Simulation summary

Compound  Symmetry  experiment  Functional  Computed band gap [eV]
LaScTeO6  P-31c  -  r²SCAN  4.2
WSe2  #187  WSe2 (P63/mmc): band gap 1.2 eV (n-type)  r2SCAN+rVV10  1.2
Bi8Na2Se13  #12  -  r2SCAN+rVV10  1.0
Bi3SeS3  #11  -  r2SCAN+rVV10  0.0